{"compound": "monoclinic CuHg2InS4", "space_group": "Cm", "system": "(100) in-plane biaxial strain of -3.6%, no out-of-plane cell relaxation", "method": "N12", "E(ε) − E(0) [meV/atom]": 28.50, "direction-averaged in-plane stress σip (positive for tension) [GPa]": -5.479}
{"compound": "Mg4ZnSeTe4", "space_group": "Cm", "method": "PET-MAD-S 1.6 (machine-learned potential)", "isotropic shear modulus μ (Hill approximation) [GPa]": 15.59, "aggregate Young's modulus Y (VRH) [GPa]": 41.34, "νH": 0.326, "polycrystalline longitudinal elastic wave velocity vl [km s⁻¹]": 3.876, "vt (polycrystal) [km s⁻¹]": 1.969, "Debye temperature from elastic constants [K]": 209.0}
{"compound": "PdNi2Ge4", "space_group": "R-3m", "method": "PBEsol", "cell volume per atom [Å³ per atom]": 15.0}
{"compound": "trigonal AuCu5Sn6", "space_group": "P-3m1", "method": "LDA", "cell volume per atom [Å³ per atom]": 18.5}